Computed values

Q: What does r2SCAN+rVV10 give for m-HfO2 (P21/c) (on a (001) polar-phase template at -2% epitaxial strain, each phase in its own minimum-energy orientation)?
A: The average Bader charge of Hf is 2.71 e and the average Bader charge of O is -1.36 e.